Simulation summary

Within RPBE ΔSCF on r2SCAN+rVV10 geometries, a C atom (bonded to 3 H and C; one of 2 alike) of intact adsorbed HNEt2 on 0.25 ML O(hcp)/Ru(0001)-(2×2) (coverage 0.99 per nm²) (remark: its lab check passed, but had no case like this; the hole is probably overscreened in this small cell) is found to have a C 1s binding energy (referenced to the Fermi level, calibrated to one measured line) of 284.69 eV.
The (V_{Hf}–Ta_{Hf}) defect complex in HfZrO4 (HZO) (#7) (polar orthorhombic phase, Hf and Zr in alternate (001) planes, charge -1) was studied in DFT-r2SCAN (remark: such values missed their lab check), where its defect-induced change in the 1s binding energy of one oxygen atom 3.8 Å from the center of the defect (initial-state model, relative to the perfect crystal) equals 0.12 eV and its defect-induced change in the 1s binding energy of one oxygen atom 4.8 Å from the center of the defect (initial-state model, relative to the perfect crystal) equals -0.07 eV.
the reactant complex of the gas-phase protolysis WO2Cl2 + PH3 → WO2(PH2)Cl + HCl (singlet) was studied in ωB97X-D3(BJ), where its r(W–Cl) of the scissile bond equals 2.37 Å, its tungsten-chlorine bond order from Mayer analysis for the bond that the reaction breaks equals 0.86, its r(H–P) of the scissile bond equals 1.40 Å, its hydrogen-phosphorus bond order from Mayer analysis for the bond that the reaction breaks equals 0.95, its separation of the tungsten and phosphorus atoms between which the reaction forms a bond equals 2.57 Å and its Mayer bond order of the W–P bond formed in the reaction equals 0.59.
An O atom (bonded to 4 In; to 3 In without the defect; 3.64 Å from the defect) at an O vacancy with one H 2.6 Å away (charge -1; as H on metal; the missing O was bonded to 4 In; the metals nearest to the vacant site are In at 1.8 Å, In at 2.1 Å, In at 2.3 Å, In at 3.0 Å and In at 3.9 Å) in amorphous In2O3 was studied in DFT-r2SCAN (remark: not checked against measurements; a learned potential made the glass; it may ionize in a larger cell; metals trap two of the electrons, and in HSE06 such forms are almost never as stable as charge +1; without the cell's charged background, about 0.2 eV higher per unit of positive charge; with the core hole its sign may differ), where its initial-state contribution to the O 1s binding energy shift from the average over O atoms in the defect-free film equals -0.25 eV and its O 1s binding energy shift in the initial-state approximation, relative to the same atom without the defect equals 0.16 eV.
Within a mean-field microkinetic model on optB88-vdW//rev-vdW-DF2 (worse than guessing on published processes), thermal ALD of Ni on Ni(111) from Ni(CH2CHCH2)Cp, then NH3, then H2 (doses: 10 Pa for 2 s then 100 Pa for 10 s then 100 Pa for 10 s, with 5 s purges) (remark: this model missed its lab check; the model has no sink for the precursor's carbon, so any that stays limits growth; no sign that the precursor is stable) is found to have an upper temperature limit of the ALD window (scanned from 50 to 400 °C) of 400 °C.
Within ωB97M-V/C-PCM//B3LYP-D4, the wet-etch step in which HF in water breaks the Ge-O bond of Ge(OH)3-OSiH3 (cluster model of the oxide formed on SiGe) (2 further explicit waters, etchant at 1 mol/L, associative path) (remark: this method missed its lab check; the change with temperature is unreliable) is found to have a log10 k (Eyring, per bond, k in s⁻¹, 80 °C, 1 M etchant) of 5.7.
the surface reaction HCOOH(ads) → CHOH(ads) + O(ads) on Cp-covered Rh(111) (1.3 Cp nm⁻²) (1.57 nm² cell) was studied in harmonic transition-state theory on rev-vdW-DF2 (remark: this method missed its lab check on clean surfaces' barriers), where its log₁₀ of the forward rate constant kf (s⁻¹) at 200 °C equals 2.3, its log₁₀ of the forward rate constant kf (s⁻¹) at 300 °C equals 4.0, its log₁₀ of the forward rate constant kf (s⁻¹) at 400 °C equals 5.2 and its log₁₀(k_−1/s⁻¹), reverse step, per site with θ = 1 for each reacting adsorbate, T = 300 °C equals 5.7.
the reaction Pt(CH2CHCH2)2* → Pt(CH2CHCH2)* + CH2CHCH2* on Si-terminated PtSi(011) (axes b < a < c) precovered with 17.7 Pt per nm² (1.58 nm² cell) was studied in optB88-vdW//rev-vdW-DF2 (remark: the same calculation in rev-vdW-DF2 missed its lab check on clean surfaces' barriers; the surface itself rearranges; it binds differently on the clean surface), where its change in apparent activation energy relative to the clean surface, both measured from the gas phase equals 0.22 eV.
Interstitial Rh in zinc-blende GaAs (F-43m) (net spin 1 μB at charge 0 and 0 μB at charge -1) was studied in DFT-r2SCAN (remark: this method missed its lab check), where its (1−/0) CTL above the VBM equals 0.71 eV and its (1−/0) CTL below the CBM equals 0.25 eV.
Within r2SCAN ΔSCF on r2SCAN+rVV10 geometries, an F atom (in F4S, which has no bond to the surface; bonded to S; accepting an H bond from N; one of 2 alike) of reacted SF6 (split into F4S (with no bond to the surface) and 2 × F (on Si)) on Si(100)-(2×1), with one NH2 and one H on each dimer, and every NH2 on the same side of the row (coverage 0.85 per nm²) (remark: its lab check passed, but had no case like this; other products may be lower) is found to have a F 1s binding energy (referenced to the vacuum level of the adsorbate-free surface, calibrated to one measured line) of 690.33 eV.
the Mo/o-ZrO2/Mo stack in short circuit ((001)-oriented Pca2_1 film, (110)-oriented metal) (8 cation planes thick, bcc Mo strained to fit the film, abrupt single-domain model, polarization counted from cubic fluorite, with 1/2 F added for each outermost cation at its top interface, polarized away from the top interface) was studied in PBEsol on r2SCAN+rVV10 geometries (remark: not checked against measurements), where its n-type Schottky barrier shift at the top interface with respect to the stoichiometric case equals 0.03 eV.
Within DD-RSH-CAM, B on Sb's site in BiSbTe3 (P2/m) (an ordered alloy) is found to have a shortest B–Te separation, defect charge 0 of 2.18 Å and a B displacement from the ideal lattice site, charge state 0 of 1.28 Å.
The (Ta_{Hf}–Mg_{Hf}) defect complex in monoclinic hafnium oxide (#14) (charge 0, spin 1/2, about C1 symmetry, nucleus: Ta with 7 O at 1.88 to 2.27 Å, part of the defect, 3.72 Å from the atom with the most spin) was studied in PBEsol on HSE06 geometries (remark: this charge is never the stable one), where its N↑ − N↓ in the atom's Voronoi cell equals -0.002 electrons.
S on O's site next to interstitial Li in β-Ga2O3 (C2/m) (charge +1, on the O site with 3 Ga at 1.84 to 1.94 Å, atom: Li with 4 O at 1.77 to 2.18 Å and 3 Ga at 2.29 to 2.61 Å, part of the defect) was studied in PBEsol ΔSCF on r2SCAN geometries (remark: such values missed their lab check, which had only other elements), where its Li 1s XPS chemical shift vs. Li on the Ga site (q = -2) equals 2.05 eV.
Within HSE06 on r2SCAN+rVV10 geometries, NaCl-type GaN with 12.5% Zn and 4.17% W substitution on the cation sublattice (stress-free, one quasi-random Ga40Zn6W2N48 cell) (remark: not checked against measurements) is found to have a valence-band-edge shift from the wurtzite phase, referenced to the anions of -0.44 eV and a conduction band edge position relative to the wurtzite conduction band edge, aligned at the anions of -0.25 eV.
Within DFT-r2SCAN, vacancy-mediated Ca diffusion in RuAl (ruthenium aluminide) (#221) (on Al's site, paired with a vacancy of Al) (remark: in the lowest pair an atom of Ru has filled the Al vacancy and left its own site empty) is found to have a QTAIM charge of Ca in the ground-state configuration of 1.16 e, a local magnetic moment on Ca in the most stable configuration of 0 μB, a relaxation volume in the lowest-energy state of 8.7 Å³, a shortest Ca-Ru distance in the lowest-energy state of 2.65 Å and a shortest Ca-Al distance in the lowest-energy state of 2.92 Å.
Se-doped SnO2 (P42/mnm, 4.17% of Sn sites substituted, 1.1×10²¹ cm⁻³) (periodic array of neutral dopants, at the undoped r2SCAN lattice, no spin-orbit coupling) was studied in HSE06 on r2SCAN geometries (remark: not checked against measurements), where its mean energy of the Se p level in the conduction band above the valence band edge equals 5.62 eV, its bottom of the Se p level in the conduction band (above the valence band edge) equals 5.53 eV, its upper bound of the Se p resonance in the conduction band above the VBM equals 5.74 eV, its percentage filling of the Se-p level within the conduction band equals 0.0 % and its share on Se of the Se p level in the conduction band equals 43 %.
An In atom (bonded to 4 O; 3.51 Å from the defect) at interstitial H (charge -1; as a hydroxyl; nearest metals Zn at 2.4 Å, Ga at 2.5 Å, Ga at 2.5 Å, Ga at 2.6 Å and Zn at 3.3 Å) in amorphous indium gallium zinc oxide with an atomic ratio of In:Ga:Zn = 2:1:3 was studied in LAK on r2SCAN geometries (remark: such values missed their lab check, which had only other elements; a learned potential made the glass; metals trap two of the electrons, and in HSE06 such forms are almost never as stable as charge +1; includes a lasting rearrangement of the glass; the sign means little, as η is near 1), where its C_Q(¹¹⁵In) equals 305 MHz.
Within DFT-PBEsol, Mo₁ on 3% biaxially strained (tensile) graphene (remark: the same calculation in r2SCAN+rVV10 missed its lab check on metal adatoms; functionals disagree on its spin) is found to have an energy change on adsorbing an isolated atom on the surface (negative if bound) of -1.274 eV.
A surface Y atom (bonded to 5 O, and to O of the adsorbate; 1.5 Å below the adsorbate-free surface's top heavy atom) beside reacted acetylacetone (enol) (split into C5H7O2 (on Y) and H (on O)) on OH-terminated bixbyite Y2O3(111) with a bridging OH density of 3.1 nm⁻² (coverage 0.52 per nm²) was studied in r2SCAN ΔSCF on r2SCAN+rVV10 geometries (remark: its lab check passed, but had no case like this; its calibration, in a metal, may not carry over; other products may be lower; less sure for a transition metal in a compound), where its Y 3d5/2 binding energy (referenced to the vacuum level of the adsorbate-free surface, calibrated to one measured line) equals 160.33 eV.
Within HSE06 ΔSCF on r2SCAN+rVV10 geometries, a surface Zn atom (bonded to 3 O, and to F of the adsorbate; 0.1 Å above the adsorbate-free surface's top heavy atom; Zn-O 1.93 to 2.06 Å, Zn-adsorbate F 1.86 Å; one of 2 alike) beside reacted NF3 (split into FN (on O) and 2 × F (on Zn)) on pristine wurtzite ZnO(10-10) (coverage 0.75 per nm²) (remark: its lab check passed, but had no case like this; other products may be lower) is found to have a Zn 2p3/2 relative binding energy (substrate line set to zero) of 0.22 eV.
An O atom (bonded to 2 In and 1 Zn; 3.13 Å from the defect) at interstitial H (charge -1; as H on metal; nearest metals In at 1.9 Å, In at 1.9 Å, Ga at 3.2 Å, Ga at 3.3 Å and Ga at 3.3 Å) in amorphous indium gallium zinc oxide with an atomic ratio of In:Ga:Zn = 3:1:1 was studied in DFT-r2SCAN (remark: such values missed their lab check; a learned potential made the glass; usually not the lowest form at this charge), where its ¹⁷O quadrupolar coupling constant C_Q equals 4.96 MHz and its ηQ equals 0.76.
Within PBE0-D3(BJ)/SMD//B3LYP-D4, the aqueous cleavage of the Si-O bond of Si(CH3)(OH)2-OSi(OH)3 (a cluster model of a low-k organosilicate) by HO2⁻ (keeping its O-O bond) (3 further explicit waters, etchant at 1 mol/L, associative path) (remark: this method missed its lab check; the change with temperature is unreliable) is found to have a log10 k (Eyring, per bond, k in s⁻¹, 80 °C, 1 M etchant) of 1.6.
Within ωB97M-V//r2SCAN+rVV10, the reaction Sc(NMe3)* + NMe3(g) → Sc(NMe3)2* at a top Sc atom (originally bonded to 5 F) on ScF3(100), fivefold site (1.62 nm² cell) (remark: not checked against measurements; a state may be metastable; includes a rearrangement of the surface) is found to have a ligand uptake energy (negative = exothermic) of 0.49 eV.